{"compound": "Co2 Cr2 Nb3 V1", "space_group": "Cmmm", "method": "r2SCAN meta-GGA", "density of states within about 0.4 eV of the Fermi energy [states/eV per atom]": 0.901, "E − E(I4mm ordering) [meV atom⁻¹]": -29.92}
{"compound": "Ag1 Cr3 Se8", "space_group": "C2/m", "system": "in the ferromagnetic phase", "method": "r2SCAN+rVV10", "density of states within about 0.4 eV of the Fermi energy [states/eV per atom]": 0.393, "spin polarization ratio near the Fermi energy [%]": 49.69, "largest on-site spin moment [μ_B]": 3.141}
{"compound": "Ag7 O12 Pr1", "space_group": "Im-3", "system": "uniaxial strain ε = +2.25% along [110]", "method": "r2SCAN meta-GGA", "density of states within about 0.4 eV of the Fermi energy [states/eV per atom]": 0.314, "elastic strain energy [meV atom⁻¹]": 2.371, "uniaxial stress (tension positive) [GPa]": 2.834}
{"compound": "Cu9 Pd2 Pt1", "space_group": "P4/mmm", "system": "uniaxial strain ε = -3% along [100]", "method": "GGA-PBEsol", "density of states within about 0.4 eV of the Fermi energy [states/eV per atom]": 0.422, "elastic strain energy [meV atom⁻¹]": 3.069, "uniaxial stress (tension positive) [GPa]": -2.366}
{"compound": "weberite-type Ag2Te2O7", "system": "-1.5% isotropic strain within the (001) plane", "method": "r2SCAN meta-GGA", "remark": "doubtful: the average over energy may be far from the value at the Fermi level itself, and can even change the other way", "density of states within about 0.4 eV of the Fermi energy [states/eV per atom]": 0.257}
{"compound": "ordered SnHgTe0.75Se1.25", "space_group": "Cmm2", "method": "TASK", "density of states within about 0.4 eV of the Fermi energy [states/eV per atom]": 0.139}
{"compound": "ordered SnTaTe0.25Se0.75", "space_group": "I4mm", "system": "-2% isotropic strain within the (001) plane", "method": "rVV10", "density of states within about 0.4 eV of the Fermi energy [states/eV per atom]": 0.478, "average in-plane normal stress (+ tensile, − compressive) [GPa]": -3.055}
{"compound": "Au1 Co1 Cu4 Sn6", "space_group": "P-3m1", "system": "P = 20 GPa", "method": "GGA-PBEsol", "density of states within about 0.4 eV of the Fermi energy [states/eV per atom]": 0.339}
{"compound": "MnCo5Tl6", "space_group": "Cmmm", "system": "+1% biaxial strain in the (001) plane", "method": "HSE06 hybrid DFT", "density of states within about 0.4 eV of the Fermi energy [states/eV per atom]": 0.362, "spin polarization ratio near the Fermi energy [%]": -12.33, "largest on-site spin moment [μ_B]": 4.634, "elastic strain energy [meV atom⁻¹]": 2.462, "average in-plane normal stress (+ tensile, − compressive) [GPa]": 0.651}
{"compound": "ordered Ba0.5Ca0.5CoO4", "space_group": "C2", "method": "SOGGA", "density of states within about 0.4 eV of the Fermi energy [states/eV per atom]": 0.432, "spin polarization ratio near the Fermi energy [%]": -77.76, "largest on-site spin moment [μ_B]": 0.665}
{"compound": "Au3 Mg2 Ni1 Zn10", "space_group": "Cm", "method": "GGA-PBEsol", "density of states within about 0.4 eV of the Fermi energy [states/eV per atom]": 0.305}
{"compound": "Al1 As3 Ni12", "space_group": "P4/mmm", "method": "r2SCAN+rVV10", "density of states within about 0.4 eV of the Fermi energy [states/eV per atom]": 0.752}